DFT results

GGA-PBEsol gives ZrPt2SSe5 in P3m1 a computed bandgap of 0.00 eV.
GGA-PBEsol gives MgLa2Y in P4mm (biaxial ε_∥ = -0.8%, (001) plane) a N(E) within ~0.2 eV of E_F of 1.254 states/eV per atom, an average Fermi velocity of 2.838 10⁵ m/s, an energy relative to the unstrained structure of 0.285 meV/atom and a ⟨σ_∥⟩ (tension positive) of -0.220 GPa.
r²SCAN predicts that SrMgO2 in P3121 has a CBM effective mass of 0.41 m0.
HSE gives Ir2CuGa in Fm-3m a min. optical phonon freq. at Γ (imag. as negative) of 129.0 cm⁻¹.
HISS gives AuZn3 in Pm-3m (at the lattice parameters of AuNi3) (remark: without LO-TO splitting) a highest optical phonon frequency at Γ of 263 cm⁻¹.
MS-PBEl predicts that ZrAu2Al in Fm-3m has an average volume per atom of 17.9 Å³ per atom.
optPBE-vdW gives AgIn2PSe2 in I-4m2 (+0.5% biaxial strain in the (001) plane) a min. optical phonon freq. at Γ (imag. as negative) of 26.20 cm⁻¹.
rSCAN predicts that ZrHfS3Te in P3m1 (biaxial ε_∥ = +0.5%, (0001) plane) has a N(E) within ~0.2 eV of E_F of 0.215 states/eV per atom.